DFT results

BEEF-vdW gives the (110) surface plane of Mn2FePdNi2 (P4mm, #99) (t_film = 7.7 Å) a work function of 4.6 eV.

optB88-vdW predicts that a substitutional Ta impurity at the Sc site in BaSc2S3 (P-3m1, #164) (substitution level 1/8) has a substitution energy of 3.3 eV.

AM05 predicts that a neutral Tl-site vacancy in LiTl2GaF6 (P-3m1, #164) (30-site supercell) has a net spin moment of the cell of 1 μB and a largest spin moment on one atom of 0.472 μB.

r2SCAN meta-GGA gives a substitutional C impurity at the N site (site 1 of 8) in TiMo3N4 (P3m1, #156) (12.5% C-doped) a lattice constant a of 2.857 Å, a lattice constant c of 22.50 Å, a mean distance from the doped site to its 6 nearest neighbours of 2.175 Å and a change in volume per atom of 0.482 %.

MACE-MPA-0 (machine-learned potential) predicts that MgRhCoSi (F-43m, #216) has a bulk modulus of 176 GPa.

DFT (PBEsol) predicts that Ca substituting for Ba in LiBa2RuO6 (Fm-3m) (1 in 8) (remark: doubtful) has a substitution energy of 0.8 eV.

DFT (PBEsol) predicts that the (110) surface plane of Hf5Mn4Ga (P4/mmm, #123) (t_film = 6.7 Å) has a surface energy of 2.3 J/m2.

WC predicts that a substitutional Mn impurity at the Ru site in ruthenium dioxide (P4_2/mnm, #136) (substitution level 1/8) has a density of states within about 0.4 eV of the Fermi level of 0.663 states/eV per atom, a spin polarisation near the Fermi level of 3.65 % and a largest spin moment on one atom of 2.424 μB.

r2SCAN meta-GGA gives VMo (Fd-3m, #227) a lattice constant a of 6.128 Å.

r2SCAN meta-GGA gives InGa6As7 (R3, #146) a lattice constant a of 10.72 Å and a lattice constant c of 9.927 Å.

HSE06 hybrid DFT predicts that the (11-20) surface of Hf3N4 (R-3m) (6.8 Å film) has a mean distance to the nearest neighbour of 2.019 Å, a distance between the film's outermost nuclei of 5.516 Å and a shortest distance between two atoms of 1.952 Å.

DFT-LDA predicts that a substitutional Se impurity at the S site (site 1 of 4) in WVS4 (P-3m1, #164) (substitution level 1/24) has a density of states within about 0.4 eV of the Fermi level of 0.346 states/eV per atom, a spin polarisation near the Fermi level of -9.46 %, a net spin moment of the cell of 3.661 μB and a largest spin moment on one atom of 0.554 μB.

DFT (PBEsol) gives the (11-20) surface plane of Nb2WTiC4 (R3m, #160) (t_film = 6.2 Å) a surface energy of 3.3 J/m2.

DFT (PBEsol) predicts that neutral Al on the La site in La2CuZn4Al3 (P-4m2, #115) (30-site supercell) has a density of states within about 0.4 eV of the Fermi level of 0.449 states/eV per atom.

DFT-LDA predicts that Cd4SSeTe2 (Pmmm, #47) has a density of states within about 0.4 eV of the Fermi level of 0.374 states/eV per atom.

SevenNet-l3i5 (machine-learned potential) predicts that LaNi2Ga (R-3m) has an energy of formation of -0.5 eV/atom.

HSE06 hybrid DFT gives the (11-20) surface plane of LaYSeS (R3m, #160) (t_film = 8.0 Å) a density of states within about 0.2 eV of the Fermi level of 0.454 states/eV per atom.

r2SCAN meta-GGA predicts that a neutral Be vacancy (site 2 of 4) in Be4CdZn3Te8 (P3m1) (48-atom cell) (remark: doubtful: the moment doesn't fit the electron count, so bands are partly filled on this k-mesh) has a net spin moment of the cell of 1.114 μB and a largest spin moment on one atom of 0.157 μB.

HISS predicts that a neutral Ag-site vacancy in Mg6RhAg (I4/mmm, #139) (72-site supercell) has a density of states within about 0.4 eV of the Fermi level of 0.282 states/eV per atom.

vdW-DF-C09 gives the (110) surface plane of Mg4In3Ga2 (C2/m, #12) (t_film = 8.0 Å) (remark: doubtful: the cells may differ in a second way, such as a distortion that only some of them made, so their differences needn't come from the stated change) a density of states within about 0.2 eV of the Fermi level of 0.357 states/eV per atom.

r2SCAN meta-GGA predicts that a substitutional Fe impurity at the Al site in 211 MAX phase Nb2AlC (25% Fe-doped) has a lattice constant a of 3.104 Å, a lattice constant c of 13.76 Å, a mean distance from the doped site to its 12 nearest neighbours of 2.912 Å and a change in volume per atom of -1.293 %.

r2SCAN-L gives a sheet of Ta2WS5Se (Cm) (2 layers) a density of states within about 0.2 eV of the Fermi level of 0.577 states/eV per atom.

HSE06 hybrid DFT gives neutral O at an interstitial site in In5AlN5As (P1, #1) (24-atom cell, chemical potentials of the pure elements) (remark: doubtful: it includes the strain energy of another functional's geometry) a defect formation energy of -0.5 eV.

GAM predicts that a substitutional S impurity at the Br site in a sheet of CdMn2Br6 (substitution level 1/24) (remark: doubtful: it includes the strain energy of another functional's geometry) has a substitution energy of 2.1 eV.